non-crystalline Nb$_2$O$_5$, F-on-O substitution (FO) | HSE06 hybrid DFT (remark: this method failed its lab check; a learned potential made the glass) | std. dev. of the +1/0 charge transition level (above VBM, over sites): 0.18 eV | std. dev. of the 0/-1 charge transition level (above VBM, over sites): 0.11 eV
non-crystalline Al$_2$HfO$_5$, As-on-Al substitution (AsAl), mean over sites | HSE06 hybrid DFT (remark: this method failed its lab check; a learned potential made the glass) | transition level (2+/0) above E$_v$: 2.22 eV | transition level (2+/0) below E$_c$: 3.51 eV
amorphous Sn78Zn22 oxide | r²SCAN with HSE06's shift (remark: a learned potential made the glass) | refractive index at a wavelength of 633 nm: 2.064
non-crystalline Si$_{24.6}$Al$_{10.5}$O$_{64.9}$ | r²SCAN+rVV10 (remark: a learned potential made the glass; this method failed its lab check; its conductivities tend to be low) | AF thermal conductivity at 600 K: 1.18 W m-1 K-1